{"compound": "Cs2PdHgI3Cl3", "space_group": "Fmm2", "method": "revTPSS", "remark": "doubtful: it includes the strain energy of another functional's geometry", "excess enthalpy over a mechanical mixture of I4/mmm Cs2PdHgCl6 and I4/mmm Cs2PdHgI6 [meV/atom]": 17.43}
{"compound": "Cs2PdHgICl5", "space_group": "I4mm", "method": "SevenNet-0 (machine-learned potential)", "remark": "doubtful: the cell and its end members may not have kept one structure", "excess enthalpy over a mechanical mixture of I4/mmm Cs2PdHgCl6 and I4/mmm Cs2PdHgI6 [meV/atom]": 12.36}